First-principles data

| formula | system | method | remark | result |
|---|---|---|---|---|
| an isolated pair of neutral Ti and Ag atoms | lowest electronic state found, relative to the separate atoms | scalar-relativistic LDA | not checked against measurements | interaction energy ΔE_int at 0.6 Å 984.9 eV; interaction energy ΔE_int at 0.7 Å 552.0 eV; interaction energy ΔE_int at 0.8 Å 320.8 eV; interaction energy ΔE_int at 0.9 Å 194.6 eV; interaction energy ΔE_int at 1 Å 121.7 eV; interaction energy ΔE_int at 1.1 Å 77.21 eV |
| α-cristobalite SiO₂ (101) with silanol number αOH = 4.9 nm⁻² (single silanols) | C atom (in C13H17Hf; bonded to 3 C and Hf; one of 2 alike) of the adsorbed product of the step O-H* + Hf(MeCp)2Me(OMe) → O-Hf(MeCp)2Me* + MeOH, adsorption density 0.61 nm⁻² | r2SCAN on r2SCAN+rVV10 geometries | the product may have lower forms | Bader atomic charge q(C) in the electronic ground state -0.11 e; QTAIM charge of C in the presence of the core hole, including the hole's charge -1.27 e; Bader electrons gained by the adsorbate upon core-hole creation (overestimates the charge transfer) 0.08 |
| wurtzite GaN alloyed with In at 8.33% of the cation sites | (0001) thin film under -2% biaxial strain, one quasirandom Ga₄₄In₄N₄₈ supercell | r2SCAN+rVV10 | - | average Born effective charge of Ga perpendicular to the c axis 2.62 e; mean Z*33 of Ga (3 ∥ c) 2.78 e; average Born effective charge of In perpendicular to the c axis 2.73 e; mean Z*33 of In (3 ∥ c) 2.88 e; average Born effective charge of N perpendicular to the c axis -2.63 e; mean Z*33 of N (3 ∥ c) -2.79 e |
| loss of one H atom from adsorbed CNC(CH₃)NC to the Ru(0001) surface, leaving CNC(CH₂)NC* and H* | - | harmonic transition-state theory on r2SCAN+rVV10//rev-vdW-DF2 | the same calculation in rev-vdW-DF2 missed its lab check on barriers | log10 of the rate constant of the forward reaction in s⁻¹ at 200 °C 5.7; log10 of the rate constant of the forward reaction in s⁻¹ at 300 °C 6.7; log10 of the rate constant of the forward reaction in s⁻¹ at 400 °C 7.5; log₁₀(k_−1/s⁻¹), reverse step, per site with θ = 1 for each reacting adsorbate, T = 300 °C 6.0 |
| CF2 adsorbed on Si(111), with one H on each top Si atom | coverage 0.87 per nm², intact | CCSD(T)-corrected RPA+rSE//r2SCAN+rVV10 | not checked against measurements; at best metastable, as a reacted form is lower in r2SCAN+rVV10 | adsorption energy, defined as E(adsorbate/surface) − E(surface) − E(free adsorbate) -0.09 eV |
| amorphous phase of In-Ga-Zn-O with 5:1:6 cation stoichiometry | In atom (neighbours O at 2.04, 2.05, 2.07 and 2.17 Å; nearest metal Zn at 2.92 Å; 2.27 Å from the defect) at an O vacancy (charge +1; the missing O was bonded to 1 In and 2 Zn; nearest metals Zn at 1.9 Å, Zn at 1.9 Å, In at 2.3 Å, Zn at 2.8 Å and Zn at 3.1 Å) | LAK on r2SCAN geometries | not checked against measurements; a learned potential made the glass; it may ionize in a larger cell; the isotropic part lacks core polarization; this form is never the stable one in HSE06 | A_iso(¹¹⁵In) 143 MHz; smallest-magnitude principal value of the ¹¹⁵In hyperfine tensor 131 MHz; principal ¹¹⁵In hyperfine coupling constant of intermediate magnitude 133 MHz; ¹¹⁵In hyperfine interaction along the principal axis of strongest coupling 166 MHz |
| single Y atom on freestanding graphene containing a V6 pore (one missing hexagon) | adatom at its adsorption site, supercell with 66 sheet atoms | r2SCAN+rVV10 | - | vacuum level on the atom's side minus Fermi level 4.78 eV |
| surface-hydroxylated m-HfO₂(1̄11) (2.3 OH_t and 2.3 OH_br per nm²) | C atom (in CHO2; bonded to H and 2 O) of reacted HCOOH (split into CHO2 (on Hf) and H (on O)), adsorption density 0.76 nm⁻² | r2SCAN+rVV10 | other products may be lower | C-H bond distance 1.10 Å; shortest C–O bond length 1.25 Å; largest bonded C–O distance 1.27 Å; z − z(top heavy atom of the adsorbate-free surface) 0.8 Å |